DFT results

crystal & space group & method & result \\
\hline
Ca1 Sc1 & P4/nmm & DFT-r2SCAN & mean Bader atomic volume of calcium 22.5 Å³; mean Bader atomic volume of scandium 39.7 Å³ \\
C11H5N3O4 & P-1 & r2SCAN+rVV10 shifted to the HSE06 gap & computed blueshift of the absorption onset from the bandgap 0.04 eV; lowest photon energy with direct absorption coefficient α$_{dir}$ ≥ 10 μm⁻¹ 2.50 eV; 589 nm absorption coefficient due to k-conserving transitions 0.00 per μm; theoretical maximum power conversion efficiency of a 0.5 μm thick solar cell from direct absorption 12.7 % \\